PBE run on ZB GaAs, [110] axis strained uniaxially by -0.8% finished: lowest zone-centre optic mode frequency (negative when imaginary) = 250.4 cm⁻¹
PET-OMat-S (machine-learned potential) run on Al4Ta3C6 (space group R-3m) finished: lowest zone-centre optic mode frequency (negative when imaginary) = 68.16 cm⁻¹
r2SCAN run on 4H-Cu finished: lowest zone-centre optic mode frequency (negative when imaginary) = 77.48 cm⁻¹
PBEsol run on zinc-blende ZnSe (space group F4̄3m), under biaxial strain of +1.2% in the (001) plane finished: lowest zone-centre optic mode frequency (negative when imaginary) = 205.1 cm⁻¹
PET-OMat-S (machine-learned potential) run on HfVS4 (space group Pc) finished: lowest zone-centre optic mode frequency (negative when imaginary) = 81.25 cm⁻¹
SevenNet-0 (machine-learned potential) run on Ga3AlAs2P2 (space group Cm) finished: lowest zone-centre optic mode frequency (negative when imaginary) = 71.89 cm⁻¹
rSCAN run on In₂PAs (space group P4̄m2) finished: lowest zone-centre optic mode frequency (negative when imaginary) = 56.68 cm⁻¹
LDA run on SnGeS₂ (space group Pmn2₁), P = 4 GPa finished: lowest zone-centre optic mode frequency (negative when imaginary) = 56.04 cm⁻¹
PET-OMAD-S (machine-learned potential) run on GaAuLi₂ (space group F4̄3m), P = 5 GPa finished: lowest zone-centre optic mode frequency (negative when imaginary) = 156.4 cm⁻¹
vdW-DF-C09 run on wurtzite SiGe (space group P63mc) finished: lowest zone-centre optic mode frequency (negative when imaginary) = 63.12 cm⁻¹
PBEsol run on WMg (space group Cmmm) finished: lowest zone-centre optic mode frequency (negative when imaginary) = 110.1 cm⁻¹
PBE+D3(BJ) run on 1T-TiTe₂, at the lattice parameters of ZrTe₂ finished: lowest zone-centre optic mode frequency (negative when imaginary) = 94.95 cm⁻¹
PBE run on chalcopyrite GaAgSe₂ (space group I4̄2d) finished: lowest zone-centre optic mode frequency (negative when imaginary) = 26.57 cm⁻¹
PBEsol run on Ga₂NP (space group P3m1) finished: lowest zone-centre optic mode frequency (negative when imaginary) = 88.94 cm⁻¹
LAK run on Sb2Te3, sheet finished: lowest zone-centre optic mode frequency (negative when imaginary) = 27.94 cm⁻¹
rVV10 run on ZrSe₂ (space group P6₃/mmc) finished: lowest zone-centre optic mode frequency (negative when imaginary) = 18.80 cm⁻¹
r2SCAN+D3(BJ) run on WSeTe (space group P6̄m2) finished: lowest zone-centre optic mode frequency (negative when imaginary) = 22.31 cm⁻¹
PBEsol run on double perovskite MoMgSr₂O₆ (space group I4/m), [100] axis strained uniaxially by -2.4% finished: lowest zone-centre optic mode frequency (negative when imaginary) = 35.66 cm⁻¹
PBE run on TiSnO (space group P3m1) finished: lowest zone-centre optic mode frequency (negative when imaginary) = 69.52 cm⁻¹
MACE-MPA-0 (machine-learned potential) run on GaMgNi₄Mn₂ (space group R3̄m) finished: lowest zone-centre optic mode frequency (negative when imaginary) = 105.0 cm⁻¹
SevenNet-0 (machine-learned potential) run on Zr₄Hf₂CP₅ (space group P3m1) finished: lowest zone-centre optic mode frequency (negative when imaginary) = 57.09 cm⁻¹
PBE run on TiHfPb₂O₆ (space group P4mm) finished: lowest zone-centre optic mode frequency (negative when imaginary) = 44.08 cm⁻¹
PBEsol run on AlInCdO₄ (space group R3m), ε = -1.5% along [0001], all other strain components zero finished: lowest zone-centre optic mode frequency (negative when imaginary) = 67.23 cm⁻¹
PBE run on NiCo₂Fe₃ (space group P4/mmm) finished: lowest zone-centre optic mode frequency (negative when imaginary) = 130.7 cm⁻¹
PBE+D3(BJ) run on HfCl4 (space group P2/c), +2% uniaxial strain along [100], other dimensions held finished: lowest zone-centre optic mode frequency (negative when imaginary) = 34.04 cm⁻¹, mean electronic dielectric constant ε∞ = 3.176, n_avg (long-wavelength limit, mean over directions) = 1.782
PBEsol run on LiAsF₆ (space group R3̄), at the lattice parameters of LiPF₆ finished: lowest zone-centre optic mode frequency (negative when imaginary) = 118.7 cm⁻¹, mean electronic dielectric constant ε∞ = 2.141, n_avg (long-wavelength limit, mean over directions) = 1.463, linear birefringence (e-ray index minus o-ray index) = 0.002
PET-MAD-S 1.6 (machine-learned potential) run on Hf₂Pd (space group Fm3̄m) finished: lowest zone-centre optic mode frequency (negative when imaginary) = 149.9 cm⁻¹
PBE run on AgPdMg₂ (space group P4/mmm) finished: lowest zone-centre optic mode frequency (negative when imaginary) = 94.31 cm⁻¹
GFN1-xTB (tight binding) run on graphite (C) (space group P63/mmc), -1.6% biaxial strain in the (0001) plane finished: lowest zone-centre optic mode frequency (negative when imaginary) = 20.90 cm⁻¹
MACE-MPA-0 (machine-learned potential) run on AlCuMo₃Nb₃ (space group R3) finished: lowest zone-centre optic mode frequency (negative when imaginary) = 106.8 cm⁻¹
r2SCAN+D3(BJ) run on Mo₂W₂S₅Se₃ (space group P3m1), +3.6% equibiaxial strain in (0001), other strain components zero finished: lowest zone-centre optic mode frequency (negative when imaginary) = 15.37 cm⁻¹
PBE+D3 run on B1 AlN, ε = +2% along [111], all other strain components zero finished: lowest zone-centre optic mode frequency (negative when imaginary) = 434.3 cm⁻¹